Compound	Space group	Case	Functional	Remark	Result
bixbyite diindium trioxide	-	magnesium–vacancy defect pair (MgIn–VO), charge +2, spin 1/2, on the In site with 6 O at a mean 2.19 Å, about C1 symmetry, nucleus: O with 1 Mg at 2.03 Å and 2 In at 2.26 to 2.27 Å, with the most spin	DFT-HSE06	-	principal ¹⁷O hyperfine value (smallest in size) 42.1 MHz; principal ¹⁷O hyperfine value (middle in size) 44.1 MHz; principal ¹⁷O hyperfine value (largest in size) -247 MHz; core-polarization part of the isotropic ¹⁷O hyperfine coupling 84.2 MHz
F-43m SiGe host with aluminum incorporated at 1.56% of the germanium lattice positions (3.7×10²⁰ cm⁻³)	-	ordered alloy, neutral dopants in a periodic supercell, undoped r2SCAN lattice parameters, without SOC	DFT-r2SCAN	not checked against measurements	shift of the valence band edge on doping (aligned at the host's cores) 0.059 eV; spectral weight kept by the valence band edge 96 %; share of the valence band edge on Al 1.4 %; shift of the conduction band edge on doping (aligned at the host's cores) 0.025 eV; spectral weight kept by the conduction band edge 99 %; share of the conduction band edge on Al 0.3 %
the gas-phase protolysis CuCl + CH3OH → Cu(CH3O) + HCl	-	-	r2SCAN-D4//ωB97X-D3(BJ)	the same calculation in ωB97M-V missed its lab check on transition metals' reaction enthalpies	reaction enthalpy at 298 K 115.1 kJ/mol
TiF₄ adsorbed on the Al-terminated (110) surface of γ-TiAl	-	-	detailed balance with unit sticking on rev-vdW-DF2	this method missed its lab check on binding energies	log10 of the desorption rate constant in s⁻¹ (200 °C) -8.3; log10 of the desorption rate constant in s⁻¹ (300 °C) -3.8; log10 of the desorption rate constant in s⁻¹ (400 °C) -0.7
H/Ge(110) (H-capped everywhere but the reacting site)	-	band of the Ge-H stretch of GeH bonded to three Ge (one mode per cell) at the reacting site before the step SiH3CH3(g) → SiH2CH3* + H* (at two bonded surface atoms (bare Ge and bare Ge)), 1.4 nm² supercell	r2SCAN+rVV10	-	harmonic wavenumber 2020 cm-1; anharmonic wavenumber (Morse estimate) 1939 cm-1; harmonic wavenumber with D in place of H 1438 cm-1
[Hg(C₂H₇NO)(H₂O)₃]2+ (solvent: water)	-	roughly trigonal bipyramidal, singlet, ligand bound by 1 alcohol OH and 1 amine N, protonated at coordinated alcohol O; ligand, in any protonation state: ethanolamine	ωB97M-V/SMD//B3LYP-D4 with 12 explicit outer waters	-	total intrinsic atomic orbital charge on the outer waters 0.48 e
elementary step NH₃* + O* → NH₂* + OH* on N/Ti-terminated TiN(100)	-	-	harmonic transition-state theory on rev-vdW-DF2	this method missed its lab check on barriers; a lower minimum lies just before the saddle; no saddle was found on the path	log10 of the forward rate constant in s⁻¹ (200 °C, per site at unit coverages) 11.9; log10 of the forward rate constant in s⁻¹ (300 °C, per site at unit coverages) 12.2; log10 of the forward rate constant in s⁻¹ (400 °C, per site at unit coverages) 12.5
loss of one N atom from adsorbed HCN to the surface, forming CH* and N*, on Si-terminated MoSi₂(112) in the tetragonal phase	-	-	rev-vdW-DF2	not checked against measurements; the surface itself rearranges	reaction energy (each species adsorbed separately) -0.86 eV
a 5-atom Ti cluster on bare MgO(100)	-	unreacted with the surface	rev-vdW-DF2	the same calculation in r2SCAN+rVV10 missed its lab check	energy of the heaped or upright form less the flat-lying form -1.26 eV
Ti(NMe2)4 adsorbed on β-Si3N4(0001) with 6.0 F and 6.0 NH per nm²	-	intact molecule, surface coverage 0.67 nm^-2	r2SCAN+rVV10	-	net Bader charge on the adsorbate 0.05 e; vacuum level shift on adsorption -0.09 eV
reaction Ir(Cp)* → Ir(cyclo[CCHCHCHCH])* + H* on Ir(111)	-	-	optB88-vdW//rev-vdW-DF2	this method puts whole depositions too far uphill	reaction energy (each species adsorbed separately) 0.75 eV
rutile (titanium(IV) oxide)	-	fluorine on the oxygen site (FO)	DFT-HSE06	this method missed its lab check on levels	zero phonon line (hole capture at charge 0) 3.21 eV; relaxation energy (hole capture at charge 0) 0.97 eV; mean phonon energy (hole capture at charge 0) 82 meV; lower bound on the Huang Rhys factor (hole capture at charge 0) 11.8; classical barrier to nonradiative capture (hole capture at charge 0) 1.30 eV; emission peak if radiative (hole capture at charge 0) 2.24 eV
Hf(NH)I₂(a) → HfNI₂(a) + H(a) on HfN(100)-Hf/N	-	-	r2SCAN+rVV10//rev-vdW-DF2	this method puts whole depositions too far uphill; the program warned about an electronic state	reaction energy (each species adsorbed separately) -0.02 eV
α-cristobalite SiO2(101) with 4.9 single silanols per nm²	-	surface O atom (bonded to Si, and to Al of the adsorbate; 0.3 Å below the adsorbate-free surface's top heavy atom) beside the adsorbed product of the step O-AlMe(OiPr)* + O3 → O-Al(OiPr)(OOOMe)* (earlier: AlMe2(OiPr) monomer binds at O-H and loses Me as CH4), coverage 0.61 per nm²	r2SCAN on r2SCAN+rVV10 geometries	the product may have lower forms	Bader charge of O (ground state) -1.62 e; Bader charge of O (with the core hole, counting its charge) -0.88 e
ZrF(OH)₂ + F⁺ + 2e⁻ channel in the electron ionization of gas-phase ZrF₂(OH)₂	-	-	B2GP-PLYP-D3(BJ)//ωB97X-D3(BJ)	not checked against measurements	thermochemical threshold energy at 0 K 24.06 eV
AlCl₃F(a) → AlCl₂F(a) + Cl(a) on RhAl(110)-Al/Rh	-	-	harmonic transition-state theory on r2SCAN+rVV10//rev-vdW-DF2	the same calculation in rev-vdW-DF2 missed its lab check on barriers	log10 of the forward rate constant in s⁻¹ (200 °C) 7.4; log10 of the forward rate constant in s⁻¹ (300 °C) 8.3; log10 of the forward rate constant in s⁻¹ (400 °C) 8.9; log10 of the backward rate constant in s⁻¹ (300 °C, per site at unit coverages) 5.6
InP (indium monophosphide)	F4̄3m, cubic	uniaxial tension along [100] superimposed on a constant hydrostatic tensile stress of 2 GPa, other stress components relaxed, stress and strain relative to the hydrostatic state	DFT-r2SCAN	not checked against measurements	ideal tensile strength (first peak of the true stress) 18.7 GPa; engineering tensile strain at the peak stress 35 %
amorphous ternary oxide containing indium and gallium in a mole ratio of 1 to 2	-	In atom (neighbours O at 2.08, 2.14, 2.20, 2.30 and 2.57 Å; H at 1.77 Å; nearest metal Ga at 3.05 Å; 1.77 Å from the defect) at an O vacancy holding one H (charge -1; as H on metal; the missing O was bonded to 4 In; nearest metals In at 2.0 Å, In at 2.1 Å, In at 2.2 Å, In at 2.8 Å and Ga at 3.3 Å)	LAK ΔSCF on r2SCAN geometries	not checked against measurements; a learned potential made the glass; metals trap two of the electrons, and in HSE06 such forms are almost never as stable as charge +1; without the cell's charged background, about 0.2 eV higher per unit of positive charge	core-level In 3d binding-energy shift (relative to its element's mean in the defect-free film) -0.35 eV
gaseous CoH(CO)	-	name: carbonylhydridocobalt	ωB97M-V//ωB97X-D3(BJ)	a ground state's spin is unsure	change in the cation's energy on relaxing from the neutral's geometry -0.55 eV
gas-phase dissociative electron attachment e⁻ + MoO2MeCl → Mo(O)MeCl + O⁻	-	-	ωB97M-V//ωB97X-D3(BJ)	not checked against measurements; unsure, as CCSD(T) disagrees	thermochemical threshold energy at 0 K 4.69 eV
amorphous In-Ga-Zn oxide (In:Ga:Zn = 1:3:6)	-	O atom (bonded to 1 In, 1 Ga and 2 Zn at 1.87 to 2.24 Å) (the lower in coupling of 2 such), defect-free, quenched sample 3	HSE06 on r2SCAN geometries	such values missed their lab check; a learned potential made the glass	quadrupole coupling C_Q of ¹⁷O -3.69 MHz
acetic acid adsorbed on Si(100)-(2×1), with one Cl on each dimer atom	-	intact molecule, surface coverage 0.85 nm^-2	CCSD(T)-corrected RPA+rSE//r2SCAN+rVV10	not checked against measurements	adsorption energy (negative if bound) -0.28 eV
amorphous InGaZnO4 (cooled at 3 K/ps)	-	O atom (bonded to 1 In, 2 Ga and 1 Zn at 1.92 to 2.25 Å), defect-free, quenched sample 8	LAK on r2SCAN geometries	such values missed their lab check; a learned potential made the glass	quadrupole coupling C_Q of ¹⁷O -1.80 MHz
amorphous Al₂O₃ with 7.2 OH/nm²	-	band of the bend of OH bonded to Al (mixed with the Al-O stretch of OH bonded to Al; the higher in wavenumber of 2 such; 2 modes per cell), 1.1 nm² supercell	r2SCAN+rVV10	not checked against measurements; one small patch, and a learned potential made the glass	infrared intensity (per cell, field normal to the surface) 2.2 km/mol